Crystal	Symmetry	System	Functional	Remark	Result
Mg4RhAu2Ag	R-3m	-	rev-vdW-DF2	-	density of states within about 0.4 eV of the Fermi level 0.326 states/eV per atom
La2CuZn4Al3	P-4m2	neutral vacancy on the zinc sublattice (site 3 of 3), 30-atom cell	HSE	-	density of states within about 0.4 eV of the Fermi level 0.415 states/eV per atom
ordered In0.875Al0.125	Fm-3m	-	r2SCAN+SOC	doubtful	density of states within about 0.4 eV of the Fermi level 0.541 states/eV per atom
Co4Al	C2/m	-	GGA-PBEsol	-	density of states within about 0.4 eV of the Fermi level 1.081 states/eV per atom; spin polarisation near the Fermi level -50.92 %; largest spin moment on one atom 1.623 μB
Mg3Y3AuAgCu	P3	neutral copper-on-magnesium antisite, 27-atom cell	r²SCAN	-	density of states within about 0.4 eV of the Fermi level 0.743 states/eV per atom
Pt3Ag5	P4/mmm	substitutional cadmium on the silver site (site 2 of 3), 1 in 20	r2SCAN+SOC	doubtful	density of states within about 0.4 eV of the Fermi level 0.648 states/eV per atom
Zr4V3N7	R3m	-	r²SCAN	-	density of states within about 0.4 eV of the Fermi level 0.541 states/eV per atom
Ta2Mo2C3	P-1	neutral vacancy on the tantalum sublattice, 28-atom cell	HSE12s+SOC	-	density of states within about 0.4 eV of the Fermi level 0.293 states/eV per atom
TiPt4S3Se7	P3m1	P substituting for S (site 1 of 3), 1 in 9	r²SCAN	-	density of states within about 0.4 eV of the Fermi level 0.195 states/eV per atom
U2CrN3	Immm	substitutional sulfur on the nitrogen site (next to 2 Cr), 6.67% S	GGA-PBEsol	-	density of states within about 0.4 eV of the Fermi level 1.352 states/eV per atom; spin polarisation near the Fermi level 28.07 %; net spin moment of the cell 8.025 μB; largest spin moment on one atom 0.840 μB
TaSiGe	P3_112	-	mBEEF	-	density of states within about 0.4 eV of the Fermi level 0.301 states/eV per atom; energy of mixing from TaSi2 and TaGe2 in the P6422 structure 26.88 meV/atom
Ca2MgZnN	P4/mmm	-	MGGAC	-	density of states within about 0.4 eV of the Fermi level 0.532 states/eV per atom
hexagonal Pd2Ge	P-62m	substitutional aluminum on the palladium site (4-fold site), 8.33% Al	GGA-PBEsol	-	density of states within about 0.4 eV of the Fermi level 0.264 states/eV per atom
BaBi4O6Br2	I4/mmm	neutral vacancy on the oxygen sublattice (next to 4 Bi), 26-atom cell	HISS	-	density of states within about 0.4 eV of the Fermi level 0.010 states/eV per atom
Hf3Zr2C2N3	Cm	-	HSE	-	density of states within about 0.4 eV of the Fermi level 0.204 states/eV per atom
HfTiGe	P4/nmm	neutral titanium-on-hafnium antisite, 24-atom cell	SCAN+rVV10	-	density of states within about 0.4 eV of the Fermi level 0.757 states/eV per atom